an adlayer of dmbd on Al/Ru-terminated RuAl(110), 1.77 nm² cell, dmbd: 2,3-dimethylbutadiene by rev-vdW-DF2 => work function at an adsorbate density of 0.6 nm⁻² 4.52 eV, average Bader charge per adsorbate at a coverage of 0.6 nm⁻² -0.42 e, work function at an adsorbate density of 1.1 nm⁻² 4.20 eV, average Bader charge per adsorbate at a coverage of 1.1 nm⁻² -0.45 e, work function at an adsorbate density of 1.7 nm⁻² 3.80 eV, average Bader charge per adsorbate at a coverage of 1.7 nm⁻² -0.57 e
Al2Pt (Fm-3m), freestanding [110]-oriented nanowire, 0.76 nm in diameter,, 11 atoms per repeat, as Al7Pt4 by DFT (r2SCAN) (remark: this method missed its lab check on elements' work functions; magnetic here, unlike the bulk, perhaps spuriously) => work function 4.27 eV